Calculated properties

Task: estimate the r2SCAN result for BaBiFMn (P4/nmm, #129).
Answer: ⟨μ_spin(Mn)⟩ including induced moments 4.68 μ_B

Q: What does r2SCAN give for BaZn3 (Pmmn)?
A: The spectral extent of optical hyperbolicity is 0.00 eV and the mean interband ε″ (800–2500 nm) is 32.

Q: What does r2SCAN give for In4MgSr5 (P4/mmm, #123)?
A: The shortest Sr–In bond length is 3.49 angstrom and the shortest Sr–Mg bond length is 3.63 angstrom.

Task: estimate the r2SCAN result for MgNY3 (Pmmm, #47).
Answer: bulk elastic modulus 61 GPa

Task: estimate the r2SCAN result for Mg6PtRh2 (P42/mnm, #136).
Answer: shortest Mg–Pt bond length 2.63 angstrom and shortest Mg–Rh bond length 2.76 angstrom

Task: estimate the r2SCAN+rVV10 result for BiSe2Y3 (P-3m1, #164).
Answer: elastic constant C11 124 GPa, elastic constant C12 44.5 GPa, elastic constant C13 59.2 GPa, elastic constant C33 113 GPa, elastic constant C44 62.7 GPa and elastic constant C14 28.5 GPa

Q: What does r2SCAN give for Al2CaMg2N4 (Cm, #8)?
A: The first-order pressure coefficient of the electronic gap is 40.6 meV/GPa, the calculated volume deformation potential of the band gap a_V is -5.63 eV, the calculated direct-gap volume deformation potential a_V is -5.87 eV and the bulk modulus B is 139 GPa.

Task: estimate the r2SCAN+U result for B2Ca2MnO6 (C2/m, #12).
Answer: mean atoms-in-molecules (AIM) charge on Ca 1.63 e, mean atoms-in-molecules (AIM) charge on Mn 1.56 e, mean atoms-in-molecules (AIM) charge on B 2.39 e and mean atoms-in-molecules (AIM) charge on O -1.60 e

Q: What does r2SCAN+rVV10 give for Br4CaRa (P2/c, #13)?
A: The mean atoms-in-molecules (AIM) charge on Ra is 1.61 e, the mean atoms-in-molecules (AIM) charge on Ca is 1.58 e and the mean atoms-in-molecules (AIM) charge on Br is -0.80 e.

Q: What does r2SCAN give for Mg4N8Ta3Zn (R-3m, #166)?
A: The bulk elastic modulus is 214 GPa.

Q: What does r2SCAN give for C3Ge3Mo2V4 (C2/c, #15)?
A: The resistivity–mean free path product along the worst axis is 12.9 ×10⁻¹⁶ Ω m².

Task: estimate the HSE06 result for CaCd2NpO6 (R3, #146).
Answer: calculated band gap 3.81 eV

Task: estimate the r2SCAN+rVV10 result for C12H13NO3S (P21, #4).
Answer: average Bader volume of C 9.2 Å^3, average Bader volume of H 6.3 Å^3, average Bader volume of O 16.9 Å^3, average Bader volume of N 14.1 Å^3 and average Bader volume of S 26.6 Å^3

Task: estimate the r2SCAN+rVV10 result for Cs2Sc2Te6U (C2/m, #12).
Answer: effective hole mass parallel to a 0.38 mₑ, m_h* along b 0.85 mₑ and effective mass of holes along c* 26 mₑ

Task: estimate the r2SCAN + spin-orbit coupling result for Ce2Cs2Se6Sn (C2/m, #12).
Answer: spin splitting ΔE_VB 0.00 meV, spin-splitting coefficient α_VB 0.00 eV Å, SOC-induced conduction-band spin splitting 0.00 meV and conduction-band spin-splitting coefficient α 0.00 eV Å

Q: What does r2SCAN give for InIr8 (I4/mmm, #139)?
A: The Drude plasma energy ħΩ_p is 4.26 eV, the rms Fermi velocity ⟨v_F²⟩^(1/2) is 3.00 ×10⁵ m/s, the ρλ is 8.95 ×10⁻¹⁶ Ω m², the lowest Drude plasma frequency is 3.84 eV, the maximum plasma frequency is 4.99 eV and the ρ × λ (best axis) is 6.78 ×10⁻¹⁶ Ω m².

Q: What does r2SCAN give for IrNiRuTa (Pmmm, #47)?
A: The interband imaginary permittivity ε″ at 3 eV is 28 and the interband imaginary permittivity ε″ at 5 eV is 12.

Task: estimate the r2SCAN+rVV10 shifted to the HSE06 gap result for Cs2ZrI4Cl2 (C2/m).
Answer: direct-transition absorption onset at α = 1 × 10⁴ cm⁻¹ 2.99 eV, calculated absorption onset relative to the band gap 0.08 eV, direct-transition absorption onset at α = 10 × 10⁴ cm⁻¹ 3.04 eV, α_direct at λ = 589 nm 0.00 per μm and photovoltaic efficiency limit of a 0.5 μm film from direct optical transitions 4.7 %

Task: estimate the r2SCAN result for CaLaNi4Ge2 (P-6m2).
Answer: shortest Ni–Ge bond length 2.39 angstrom, shortest Ca–Ni bond length 2.85 angstrom and shortest La–Ni bond length 2.87 angstrom

Q: What does r2SCAN give for Ga5O14Y3Zr (P321, #150)?
A: The in-plane (ab) hole effective mass is 33 mₑ and the hole effective mass along c is 1.9 mₑ.

Task: estimate the r2SCAN result for Ba3In8Mg3 (Immm, #71).
Answer: interband imaginary permittivity ε″ at 0.5 eV 57, interband imaginary permittivity ε″ at 0.75 eV 34, interband imaginary permittivity ε″ at 1 eV 32, interband imaginary permittivity ε″ at 1.25 eV 37, interband imaginary permittivity ε″ at 1.5 eV 33 and interband imaginary permittivity ε″ at 2 eV 26

Task: estimate the r2SCAN result for C2CuNb4S (P-6m2, #187).
Answer: formation energy -0.61 eV per atom

Task: estimate the r2SCAN result for Mg2Ir3P (R-3m).
Answer: electronic density of states N(E_F) with SO coupling 0.42 per eV per atom and cohesive energy per atom with spin-orbit coupling (SOC) 4.83 eV per atom

Task: estimate the r2SCAN result for CrGa2Rh4Y (P4/mmm, #123).
Answer: average Bader volume of Y 12.5 Å^3, average Bader volume of Cr 10.0 Å^3, average Bader volume of Rh 17.9 Å^3 and average Bader volume of Ga 12.9 Å^3

Task: estimate the r2SCAN result for Mg15Mn (P-6m2).
Answer: μ_0M 0.13 T and spin polarisation P(E_F) -7 %

Q: What does r2SCAN+rVV10 give for Sb4SeY5 (Immm, #71)?
A: The Fermi-level DOS projected onto Y 4d orbitals (per eV per Y atom) is 0.35, the Fermi-level DOS projected onto Sb 5s orbitals (per eV per Sb atom) is 0.002, the Fermi-level DOS projected onto Sb 5p orbitals (per eV per Sb atom) is 0.076 and the Fermi-level DOS projected onto Se 4p orbitals (per eV per Se atom) is 0.035.

Q: What does r2SCAN+rVV10 shifted to the HSE06 gap give for Ba2IP7 (P21/m, #11)?
A: The 589 nm refractive index for polarization 20° off the c-axis is 2.90, the refractive index at 589 nm for light polarized at 26° to a is 2.92 and the refractive index n along [010] at λ = 589 nm is 2.94.

Q: What does r2SCAN give for InPd2Sr (R-3m, #166)?
A: The optical absorption per unit volume of a small spherical particle in water between 400 and 700 nm is 32 μm²/μm³ and the optical absorption per unit volume of a small spherical particle in water between 700 and 1350 nm is 8.4 μm²/μm³.

Task: estimate the r2SCAN+rVV10 result for AgCrTe4 (P2/m).
Answer: elastic constant C44 19.2 GPa, elastic constant C55 26.5 GPa, elastic constant C66 23.3 GPa, elastic constant C15 4.1 GPa, elastic constant C25 -16.8 GPa and elastic constant C35 4.0 GPa

Task: estimate the r2SCAN result for HfTi2Ni2Pd2As4 (Pm).
Answer: average Bader volume of Hf 13.4 Å^3, average Bader volume of Ti 10.5 Å^3, average Bader volume of Ni 13.3 Å^3, average Bader volume of Pd 17.4 Å^3 and average Bader volume of As 20.3 Å^3

Q: What does r2SCAN give for Li3CrH2O2 (Cmmm)?
A: The hole effective mass along c is 2.0 mₑ and the effective hole mass parallel to a is 3.8 mₑ.

Q: What does r2SCAN + spin-orbit coupling give for BiAlBr6 (P-1)?
A: The spin splitting ΔE_VB is 0.00 meV, the spin-splitting coefficient α_VB is 0.00 eV Å, the SOC-induced conduction-band spin splitting is 0.00 meV and the conduction-band spin-splitting coefficient α is 0.00 eV Å.